Computed values

1. amorphous In-Zn mixed oxide with a molar In-to-Zn ratio of 1:5, O atom (bonded to 2 In and 2 Zn; 2.90 Å from the defect) at an O vacancy holding one H (charge -1; as H on metal; the missing O was bonded to 4 Zn; nearest metals Zn at 1.9 Å, Zn at 1.9 Å, Zn at 2.0 Å, Zn at 2.5 Å and In at 3.0 Å): r2SCAN (remark: not checked against measurements; a learned potential made the glass; it may ionize in a larger cell; metals trap two of the electrons, and in HSE06 such forms are almost never as stable as charge +1; without the cell's charged background, about 0.2 eV higher per unit of positive charge; with the core hole its sign may differ) ΔE_B(O 1s, initial state) with respect to the pristine-film O average -0.08 eV, initial-state O 1s core-level binding energy shift relative to the same atom in the defect-free structure -0.03 eV